Simulation summary

Crystal  Symmetry  System  Method  Remark  Result
amorphous InGaZnO4 with a low mass density of 5.24 g cm⁻³  -  In atom (bonded to 4 O and 1 H; to 5 O without the defect; 1.84 Å from the defect) at an O vacancy holding two H (charge 0; as two H on metals; the missing O was bonded to 1 In, 1 Ga and 1 Zn; nearest metals Ga at 1.7 Å, Zn at 2.0 Å, In at 2.6 Å, Zn at 3.0 Å and In at 3.6 Å)  r²SCAN  not checked against measurements; a learned potential made the glass; includes a lasting rearrangement of the glass; with the core hole its sign may differ  In 1s XPS binding energy shift (initial-state approximation) referenced to the mean of all In sites in the defect-free film 0.10 eV; initial-state In 1s core-level shift (CLS) from the same atom's binding energy in the pristine structure 0.38 eV
Zn on Si sites of the (131) twin boundary in the C54 polymorph of TiSi2  -  1.37 solute atoms per nm², with a the shortest axis and c the longest  r²SCAN  not checked against measurements  E_seg at the most stable site vs. the same site type in bulk TiSi2 (negative if bound) -0.57 eV
amorphous indium gallium zinc oxide with an atomic ratio of In:Ga:Zn = 10:1:1  -  O atom (bonded to 3 In; 3.80 Å from the defect) at an O vacancy holding one H (charge +1; as H on metal; the missing O was bonded to 1 In, 1 Ga and 1 Zn; nearest metals Ga at 1.8 Å, Zn at 2.0 Å, In at 2.2 Å, In at 3.3 Å and In at 3.7 Å)  HSE06 on r2SCAN geometries  such values missed their lab check; a learned potential made the glass; the structure isn't a minimum in HSE06  ¹⁷O quadrupolar coupling constant C_Q 4.77 MHz
amorphous indium gallium zinc oxide with an atomic ratio of In:Ga:Zn = 1:3:6  -  O atom (bonded to 2 Ga and 1 Zn; 3.57 Å from the defect) at an O vacancy (charge 0; the missing O was bonded to 2 Ga and 1 Zn; nearest metals Ga at 1.0 Å, Ga at 2.0 Å, Zn at 2.4 Å, Zn at 3.1 Å and Zn at 3.6 Å)  r²SCAN  not checked against measurements; a learned potential made the glass; with the core hole its sign may differ  O 1s XPS binding energy shift (initial-state approximation) referenced to the mean of all O sites in the defect-free film -0.08 eV; initial-state O 1s core-level shift (CLS) from the same atom's binding energy in the pristine structure 0.06 eV
amorphous HfO2 surface with 6.7 OH groups per square nanometer  -  reaction O-ZrCl3* + H2O → O-ZrCl2(OH)* + HCl (co-reactant's ligand exchange; following O-H* + ZrCl4 → O-ZrCl3* + HCl; the grafted Zr is bonded to one O and one OH of the surface), 1.19 nm² cell  r2SCAN+rVV10  one patch of a glass that a learned potential made  difference in surface-normal dipole per cell, reacted surface without any gaseous product minus the step's starting surface (positive towards the vacuum) 0.55 e Å
amorphous In-Ga oxide (In:Ga = 1:2)  -  O atom (bonded to 1 In and 2 Ga at 1.88 to 2.11 Å), defect-free, quenched sample 7  LAK on r2SCAN geometries  such values missed their lab check; a learned potential made the glass  ¹⁷O quadrupolar coupling constant C_Q 4.71 MHz
Pca2₁ ZrO2 with Ge on 3.12% and Sn on 3.12% of the cation sites  -  stress-free, one quasi-random Zr30GeSnO64 cell, uniform polarization reversal through the tetragonal structure  r2SCAN+rVV10  this method missed its lab check; real films switch at far lower fields  intrinsic coercive field from the maximum slope of the switching path, forward 8.0 MV/cm; Ec,int from the path's maximum slope, backward direction 8.0 MV/cm
Se-doped In2O3 (Ia-3, 6.25% of In sites substituted, 1.9×10²¹ cm⁻³)  -  periodic array of neutral dopants, site beside 6 O, at the undoped r2SCAN lattice, site symmetry 1  r²SCAN  the same calculation in HSE06 missed its lab check; another form is close in energy, and other methods may prefer it  spin–orbit coupling (SOC) correction to the optical mass for rigid-band filling of the pure host to the same electron density 0.0 %
Ti(OH)3-OTi(OH)3 + HF2⁻ + NH4⁺ (aq), TS3 of Ti-O cleavage, TiO2 cluster model  -  3 further explicit waters, etchant at 1 mol/L, its parts already together, a path on which the metal first binds the new group; at this point: H transfer  B3LYP-D4/C-PCM  -  internuclear distance of the scissile Ti–O bond to the leaving group 1.933 angstrom; imaginary frequency (absolute value) 662 cm⁻¹
pristine (111) facet of Al  -  ordered monolayer of the thiol C7H8S (R-SH → RS* + ½ H2, R = benzyl), 3.63 molecules per nm², 1 per cell  rev-vdW-DF2  this kind of calculation missed its lab check; such changes were mostly too negative; a thicker slab binds a little more weakly  change in work function after coating (Δφ) -0.70 eV
an N dangling bond (backed by three Ga) near the interface of Al2O3 on GaN(0001)  -  1.1 Å into the GaN from interface 2, the N face, (000-1), of GaN against Al2O3, total charge 0, reaction: N• + H2 → N-H + H  HSE  one path at one site in one model; not checked against measurements  asymptotic reaction energy (separated reactants to separated products) -0.32 eV
a 3-atom Ru cluster on bare monoclinic WO3(001)  -  lowest heaped or upright form  r2SCAN+rVV10  an atom lies within the surface  d_min(Ru-Ru) in the cluster 2.33 angstrom; nearest-neighbour distance to surface O 2.00 angstrom; net atomic charge summed over the cluster, Bader method 1.58 e; total Hirshfeld spin moment of the cluster 5.7 μB; cluster adhesion energy referenced to the unrelaxed gas-phase cluster in its supported shape (positive means bound) 5.06 eV
(101) face of alpha-cristobalite SiO2 carrying 4.9 hydroxyls per square nanometre as single silanols  -  surface O atom (bonded to Si, and to Zr of the adsorbate; 0.3 Å below the adsorbate-free surface's top heavy atom) beside the adsorbed product of the step O-Zr(NEtMe)3* + NH3 → O-Zr(NH2)(NEtMe)2* + HNEtMe (earlier: Zr(NEtMe)4 binds at O-H and loses NEtMe as HNEtMe), coverage 0.61 per nm²  r2SCAN+rVV10  the product may have lower forms  r(O-Si) 1.59 angstrom; substrate–adsorbate bond distance d(O–Zr) 2.00 angstrom
β-Ga2O3  C2/m  Os on Ga's site, charge +1, spin 1, on the Ga site with 6 O at a mean 2.00 Å, about Cs symmetry, nucleus: Ga with 6 O at 1.92 to 2.09 Å, 3.11 Å from the atom with the most spin, mean of 2 alike  PBEsol on HSE06 geometries  the isotropic part lacks core polarization  A_iso(⁶⁹Ga) -23.6 MHz; ⁶⁹Ga anisotropic hyperfine parameter b (A∥ = a + 2b) 0.42 MHz
product complex of the gas-phase protolysis Ru(acac)2(CO)2 + HI → Ru(acac)I(CO)2 + Hacac  -  singlet; Hacac: acetylacetone (enol), acac: acetylacetonate  PW6B95-D3(BJ)//ωB97X-D3(BJ)  not checked against measurements  H_rel (298 K, separated reactants as zero) -77.4 kJ mol⁻¹
GaAl3P4  P-43m  Cr on Ga's site, an ordered alloy  HSE  less sure for a partly filled d or f shell; a charge may not be stable; this method missed its lab check  (2−/−) level relative to the valence band maximum 2.28 eV; (2−/−) level's depth below the conduction band minimum 0.02 eV
gaseous CHClBrI  -  name: bromochloroiodomethane  binary-encounter-Bethe (BEB) theory on G0W0 levels//ωB97X-D3(BJ)  not checked against measurements  electron energy at the peak of the ionisation cross section 62 eV
amorphous ternary oxide containing indium and gallium in a mole ratio of 2 to 1  -  O atom (neighbours In at 2.11 Å (which has 6 O), In at 2.13 Å (5 O), In at 2.23 Å (5 O), In at 2.25 Å (6 O)), defect-free, quenched sample 5  LAK ΔSCF on r2SCAN geometries  not checked against measurements; a learned potential made the glass  O 1s core-level binding energy shift relative to the O average in the defect-free film -0.02 eV
β-phase Si3N4(10-10) with 4.5 NH2 and 4.5 NH per nm² and 1.5 HF per nm² adsorbed on it  -  reaction HF(g) → HF(surface, split or whole), 1.32 nm² cell  HSE06//r2SCAN+rVV10  not checked against measurements  mean energy change of the reaction on going from zero to this coverage -1.41 eV; avg. reaction energy, initial coverage 0.8 nm⁻², final coverage as stated -1.41 eV
regular near-interface Si-Si bond in SiO2/Si(001) after Cl addition (model 2)  -  1.9 Å into the Si from interface 1  HSE  one site in one model; the passivant doesn't stay bonded at the defect; the defect moves or rebonds away from this site; its rebonding leaves an atom further out short of a bond; this method missed its lab check  Fermi energy relative to the Si VBM at which charge states 0 and -1 are equally stable 0.58 eV
As-doped ZnO (P63mc, 2.78% of Zn sites substituted, 1.2×10²¹ cm⁻³)  -  periodic array of neutral dopants, at the undoped r2SCAN lattice, site symmetry m, no spin-orbit coupling  HSE06 on r2SCAN geometries  not checked against measurements; another form is close in energy, and other methods may prefer it  Fermi energy measured from the bottom of the conduction band for rigid filling of the undoped host bands with as many electrons 1.175 eV; Fermi-level density of states N(EF) for the same number of electrons in rigid host bands 1.9e+21 per eV per cm³
aqueous cleavage of the Si-O bond of SiH(CH3)2-OSiH3 (a cluster model of a silylated oxide or low-k film) by water  -  3 further explicit waters, in pure water, direct path with no adduct  LC-ωPBE-D3(BJ)/SMD//B3LYP-D4  this method missed its lab check; the change with temperature is unreliable  common logarithm of the transition-state theory (TST) rate per bond per second in pure water at 80 °C -6.2; common logarithm of the transition-state theory (TST) rate per bond per second in pure water at 160 °C -4.3
the aqueous cleavage of the Si-O bond of SiF3-OSiH3 (a cluster model of SiO2) by HF2⁻  -  2 further explicit waters, etchant at 1 mol/L, associative path  PBE0-D3(BJ)/SMD//B3LYP-D4  this method missed its lab check  ΔG‡ of TS4 (Si–O bond scission) measured from the separated reactants at 25 °C -15.0 kJ mol⁻¹; free energy of the product complex with respect to the isolated reactants at 25 °C -31.7 kJ mol⁻¹
attack of H3PO4 on Si(OH)3-OSn(OH)3 (a cluster representing tin silicate) that breaks the Si–O bond in water  -  3 further explicit waters, etchant at 1 mol/L, associative path  LC-ωPBE-D3(BJ)/SMD//B3LYP-D4  this method missed its lab check; the metal has fewer neighbors than in many solids, so may react far more easily than its film; the metal may hold too few waters; forms with a further bridge, which can be much lower, were left out  lg(k/s⁻¹) per bond from Eyring theory at 25 °C and c(etchant) = 1 mol/L 3.8